Simulation summary

HSE (25% exact exchange in Si, 33% in Ge) defect energies in mass action gives Ge grown at 600 °C and doped with Ga to 10^20.11 cm⁻³ a log10 of the holes per cm³ of 20.11 and a supersaturation of -0.207 eV.
the study of doping limits (r2SCAN, against HSE06's band edges) predicts that Cd2SiO4 (Fddd) has a p-type doping limit above the valence-band top of 0.82 eV and a n-type doping limit below the conduction-band bottom of -0.89 eV.
r2SCAN meta-GGA gives LiTiO(PO4) (lithium titanium oxyphosphate) (Pna21) a formation energy of -2.8 eV/atom.
r2SCAN meta-GGA predicts that H_i in Sm3Y2Pd2Sb (I-42m) (remark: 4f moments left out) has a binding energy of one added H atom of 1.09 eV, a volume that one added H atom takes up of 0.8 Å³ and a change of the cell's net moment with one H atom added of 0.00 μB.
r2SCAN meta-GGA predicts that MgHfIr2Sb2 (P-4m2) has a density of 11.08 g/cm³, an energy above competing phases of 37 meV/atom, a cohesive energy of 5.29 eV/atom and a states at Fermi level of 0.47 per eV per atom.
Our DFT code (PBEsol) gives Si: silicon with 3 P added and 4 Si removed, in charge state +1, structure 44f16a an energy from the start of -1.75 eV.
r2SCAN meta-GGA predicts that CaY2CF4 (P-3m1) has a magnetic moment of 0.0 μB/atom.
DFT (PBE) predicts that the (110) surface of CsBaPt4 (F-43m) has a surface energy of 0.6 J/m2.
r2SCAN meta-GGA gives Ba3Sc4O9 (R-3) a volume of 14 Å³/atom.
VASP (PBEsol with hybrid band edges) gives Si, doped with 10^19.7 cm⁻³ Ga, grown at 1200 °C a log10 of the holes per cm³ of 19.70, an acceptor level of 0.0431 eV and a supersaturation of -0.190 eV.
r2SCAN+rVV10 predicts that the Yb4AuGa3 (110) surface (Im-3m) has a surface energy of 1.1 J/m2.
r2SCAN meta-GGA predicts that Cs4CdZnO4 (I222) has a density of 5.52 g/cm³ and a cohesive energy of 2.97 eV/atom.
r2SCAN meta-GGA gives LaAlH6 (R-3m) a calculated band gap of 3.0 eV.
r2SCAN meta-GGA predicts that BaB4O7 (barium tetraborate) (P21212) has a calculated band gap of 7.6 eV.
DFT (PBE) predicts that the Cs2Ni4As3P (001) surface (P4mm) (ISPIN = 1) has a surface energy of 0.2 J/m2.
DFT (PBE) gives rock-salt zirconium monocarbide a density of 6.57 g/cm³, a cohesive energy of 7.89 eV/atom and a states at Fermi level of 0.15 per eV per atom. Experimentally, it has a density of 6.7 g/cm³ (theoretical density) and a cohesive energy of 1530 kJ/mol (B1).